compound & space group & case & theory & strain energy per atom [meV/atom] & tension-positive uniaxial stress [GPa] \\
\hline
Cs$_3$RhF$_6$ & C2/m & uniaxial strain ε = +2% along [010] & r2SCAN meta-GGA & 0.411 & 0.425 \\